{"formula": "Ge", "case": "sulfur–gallium defect pair (SGe–GaGe), at the measured lattice, charge 0, spin 1/2, about C3v symmetry, nucleus: Ge with 3 Ge at 2.45 to 2.46 Å and 1 S at 2.48 Å, with the most spin, mean of 3 alike", "xc": "DD-PBE0 on HSE06 geometries", "remark": "the cell is far too small for this state; sensitive to the k-mesh; the isotropic part lacks core polarization", "isotropic ⁷³Ge hyperfine coupling a [MHz]": -42.9, "axial ⁷³Ge hyperfine coupling b (A∥ = a + 2b) [MHz]": -3.95}